Calculated properties

crystal, case, functional, remark, result
amorphous In-Ga-Zn oxide (In:Ga:Zn = 1:1:2), "O atom (neighbours Zn at 1.89 Å (which has 4 O), Ga at 1.92 Å (4 O), Ga at 1.95 Å (4 O), Zn at 2.09 Å (4 O)), defect-free, quenched sample 6, 1 eV broadening, energy scale calibrated to ZnO's measured peak", r2SCAN with a full core hole, such values missed their lab check; a learned potential made the glass, onset of the O K-edge absorption (where the cross-section reaches 0.25 Mb) 533.10 eV; centroid of the O K-edge absorption (over 528 to 548 eV) 538.82 eV; peak energy of the O K-edge absorption (1st of 2 peaks) 534.7 eV; peak energy of the O K-edge absorption (2nd of 2 peaks) 537.0 eV
"indium zinc oxide (amorphous, 1 In per 2 Zn)", "O atom (of a hydroxyl; neighbours Zn at 1.99 Å (which has 4 O), Zn at 2.13 Å (4 O), In at 2.29 Å (6 O); H at 0.989 Å; 0.99 Å from the defect) at interstitial H (charge +1; as a hydroxyl; nearest metals Zn at 2.5 Å, Zn at 2.5 Å, In at 2.7 Å, In at 2.9 Å and Zn at 3.1 Å), broadening = 1 eV, energy calibrated to expt. ZnO peak", r2SCAN with a full core hole, such values missed their lab check; a learned potential made the glass; includes a lasting rearrangement of the glass, onset of the O K-edge absorption (where the cross-section reaches 0.25 Mb) 533.59 eV; centroid of the O K-edge absorption (over 528 to 548 eV) 539.30 eV; peak energy of the O K-edge absorption (1st of 3 peaks) 535.4 eV; peak energy of the O K-edge absorption (2nd of 3 peaks) 538.2 eV; peak energy of the O K-edge absorption (3rd of 3 peaks) 545.7 eV